Calculated properties

At the r2SCAN+rVV10 level, IrIBr6 (C2/m) shows a shortest Ir–Br distance of 2.45 Å and a shortest I–Br distance of 2.73 Å.
At the r2SCAN+rVV10 level, ordered Hf0.25Zr0.75Se2 (R-3m) shows a shortest Hf–Se distance of 2.67 Å and a shortest Zr–Se distance of 2.69 Å.
At the r2SCAN+rVV10 level, Rb4ZnBi2 (R-3m) shows a shortest Zn–Bi distance of 2.54 Å, a shortest Rb–Bi distance of 3.69 Å and a shortest Rb–Zn distance of 3.82 Å.
At the r2SCAN level, Ce2USe3S3 (P-62m) shows a shortest U–S distance of 2.78 Å, a shortest Ce–S distance of 2.87 Å and a shortest U–Se distance of 3.03 Å.